At the r2SCAN+rVV10 and PBEsol+U level, Ba2MnTeSe2 in Pnma shows a highest polar longitudinal frequency of 238 cm-1.

At the DFT (r2SCAN) level, Sr₃GaN₃ in P6₃/m, No. 176 shows a highest polar longitudinal frequency of 615 cm-1.

At the r2SCAN+U and HSE06 level, MnGaTaO₆ in P4₂nm, No. 102 shows a highest polar longitudinal frequency of 830 cm-1.

At the r2SCAN+U and PBEsol+U level, SrMn₃(PO₄)₃ in Imma, No. 74 shows a highest polar longitudinal frequency of 1164 cm-1.